[r2SCAN+rVV10] Nb2PdS4Se2 (No. 12), (20-1) surface plane, outermost layer S, subsurface Se: work function = 5.5 eV
[DFT (r2SCAN)] cubic In2O3, (Mg_In + Mg_In) complex: metastable transition level above valence band (0/-1) = 0.94 eV, metastable transition level above valence band (-1/-2) = 0.77 eV
[hybrid DFT (HSE06)] sinoite (N2OSi2), (V_N + C_N) complex (remark: C_N–v_N can rearrange into a lower defect): net spin moment (charge +3) = 1 μB, net spin moment (charge +2) = 0 μB, net spin moment (charge -1) = 1 μB, net spin moment (charge -2) = 0 μB
[hybrid DFT (HSE06)] Cs3Sb2(NO3)3F6 (C2/c), (100) surface, ending in O over O and CsNF, from the bulk band edges: electron affinity = 2.4 eV
[DFT (r2SCAN)] filled skutterudite Ru4Sb12Sr, neutral V_Sb defect, Sb-rich growth conditions: formation energy = 2.4 eV
[DFT (r2SCAN)] MnAl4 (Cm), (010) surface, ending in Mn over Al: work function = 4.3 eV
[r2SCAN with HSE06 band edges] ErCuS2 (Pnma), S vacancy, site 4c at 0.3 0.25 0.26 (remark: further charges may be stable; 4f levels left out): transition level above valence band (+2/0) = 1.26 eV, transition level below conduction band (+2/0) = 1.39 eV
[DFT (r2SCAN)] C3CrSc2 (No. 55), (100) surface plane, outermost layer Sc (out of ScC), subsurface Cr, C, C (out of ScC), C, 2 Sc, C and ScC: surface energy = 2.2 J/m²
[hybrid DFT (HSE06)] AlCa2MoO6 (No. 14), (10-1) surface plane, outermost layer 2 O, subsurface O, from the bulk band edges: electron affinity = 3.6 eV
[r2SCAN with HSE06 band edges] BiO3Y (No. 62): p type limit above valence band = 0.46 eV
[DFT (r2SCAN)] Al18Mg3W2 (No. 227), (110) surface plane, outermost layer Mg2WAl3 (out of Mg2WAl4), subsurface 3 Al and, on the other side, outermost layer Al (out of Mg2WAl4), subsurface 3 Al: mean surface energy = 1.27 J/m², mean tensile surface stress averaged over directions = 1.8 N/m
[DFT (r2SCAN)] β-Ga2O3, (Li_Ga + Al_Ga) complex: transition level above valence band (+1/0) = 0.27 eV, transition level above valence band (0/-1) = 0.62 eV, transition level above valence band (-1/-2) = 0.83 eV